First-principles data

* Zr2Ge (#140): PBEsol density 7.27 g/cm³, energy above competing phases -22 meV/atom, states at Fermi level 0.49 per eV per atom
* MnCoBi2O6 (#15): r²SCAN+U density 8.74 g/cm³, energy above competing phases 22 meV/atom
* RuBiO5 (#1): r²SCAN+rVV10 density 5.86 g/cm³, energy above competing phases 159 meV/atom, cohesive energy 4.25 eV/atom
* PtHf6C4 (#63): HSE06 density 13.58 g/cm³, energy above competing phases 6 meV/atom
* Cr5Mo11 (#6): r2SCAN density 9.23 g/cm³, energy above competing phases 119 meV/atom, cohesive energy 4.84 eV/atom, states at Fermi level 0.35 per eV per atom
* half-Heusler PtTmSb: optB86b-vdW density 11.66 g/cm³, energy above competing phases -158 meV/atom, states at Fermi level 0.00 per eV per atom
* β-TaON: optB86b-vdW density 10.89 g/cm³, energy above competing phases -80 meV/atom
* Ta5TiC6 (#12): r2SCAN density 12.94 g/cm³, energy above competing phases 0 meV/atom, cohesive energy 8.29 eV/atom, states at Fermi level 0.31 per eV per atom
* InZn2AgS4 (#121): r2SCAN density 4.56 g/cm³, energy above competing phases 18 meV/atom, cohesive energy 3.26 eV/atom
* KNO2 (Cm): rev-vdW-DF2 density 1.93 g/cm³, energy above competing phases 1 meV/atom [measured: density 1.915 g/cm³ (monoclinic)]
* Y4Bi3Te (I4/mmm): r²SCAN+rVV10 density 7.51 g/cm³, energy above competing phases -3 meV/atom, cohesive energy 4.70 eV/atom, states at Fermi level 0.25 per eV per atom
* 2H-NbS2: rev-vdW-DF2 density 4.45 g/cm³, energy above competing phases 10 meV/atom, states at Fermi level 0.96 per eV per atom [measured: density 4.41 g/cm³ (hexagonal)]
* GaMn7N2 (#123): r2SCAN density 6.43 g/cm³, energy above competing phases 3 meV/atom, cohesive energy 3.86 eV/atom, states at Fermi level 0.45 per eV per atom
* Ho4PS3 (#139): r2SCAN density 7.80 g/cm³, energy above competing phases -2 meV/atom, states at Fermi level 0.35 per eV per atom
* Nd5AsSe4 (#71): r2SCAN density 6.89 g/cm³, energy above competing phases 8 meV/atom, states at Fermi level 0.46 per eV per atom
* Ga4SbSe3 (I4/mmm): r²SCAN+rVV10 density 6.30 g/cm³, energy above competing phases 234 meV/atom, cohesive energy 3.20 eV/atom, states at Fermi level 0.30 per eV per atom
* Y4SeS5 (C2/m): r2SCAN density 3.75 g/cm³, energy above competing phases 86 meV/atom, cohesive energy 5.67 eV/atom
* In4CdSb4Se (#160): r2SCAN density 5.54 g/cm³, energy above competing phases 19 meV/atom, cohesive energy 2.66 eV/atom, states at Fermi level 0.00 per eV per atom
* Zr2Lu2O7 (#12): r2SCAN density 6.17 g/cm³, energy above competing phases 133 meV/atom, cohesive energy 7.31 eV/atom
* Ta4GaTe6Se2 (#44): r²SCAN+rVV10 density 8.53 g/cm³, energy above competing phases -5 meV/atom, cohesive energy 4.94 eV/atom
* Mn2BiO6 (#162): r2SCAN density 6.88 g/cm³, energy above competing phases -7 meV/atom, cohesive energy 4.60 eV/atom, states at Fermi level 0.10 per eV per atom
* Ti2Pd3Pt3 (P63/mmc): r2SCAN density 13.93 g/cm³, energy above competing phases 15 meV/atom, cohesive energy 5.65 eV/atom, states at Fermi level 0.20 per eV per atom
* CuNaSe2 (#14): r²SCAN+rVV10 density 4.85 g/cm³, energy above competing phases 40 meV/atom, cohesive energy 3.23 eV/atom
* ZnY4Te3 (#221): r²SCAN+rVV10 density 5.92 g/cm³, energy above competing phases 85 meV/atom, cohesive energy 4.55 eV/atom, states at Fermi level 0.49 per eV per atom